Computed values

ordered Ba₀.₇₅Ca₀.₂₅S [P4/mmm] by DFT-PBEsol => volume per atom 29.7 Å³ per atom
C₂N₂Te [Cmce], pressurized to 4.5 GPa by rVV10 => volume per atom 17.6 Å³ per atom
C₄O₂Se₄ [P2₁/c], (010)-plane biaxial strain: +1.5% by HSE06+D3 => volume per atom 20.9 Å³ per atom
AlSeF [P-1] by optPBE-vdW => volume per atom 19.9 Å³ per atom
InAl₅P₆ [C222] by DFT-r2SCAN => volume per atom 21.2 Å³ per atom
Au₃Ag₄Co₂In₃ [P3m1] by DFT-PBEsol => volume per atom 17.0 Å³ per atom
Co₂Cu₃ [R-3m] by HSE12s => volume per atom 12.3 Å³ per atom
BaLuP₂O₈ [P-3m1], (0001)-plane biaxial strain: +1% by HSE03+SOC => volume per atom 16.0 Å³ per atom
ZrPtO₄ [I4₁md] by DFT-HSE06 => volume per atom 11.8 Å³ per atom
C8H7SbSe2 [P21] by rVV10 => volume per atom 13.9 Å³ per atom
Os₃Pd₄ [C2/m] by PET-OMat-S (machine-learned potential) => volume per atom 14.9 Å³ per atom
La₂Pt₄InSn₃ [P-4m2] by DFT-r2SCAN => volume per atom 22.8 Å³ per atom